DFT results

compound	system	functional	remark	ΔEa vs Nb self-diffusion, vacancy hop (barrier difference − binding) [eV]
Sn on Nb's site in amorphous Ni60Nb40	mean over sites	DFT-r2SCAN	this method missed its lab check; a learned potential made the glass; only 1 site gave a value; sites were chosen for an easy hop of the host's atom	-0.33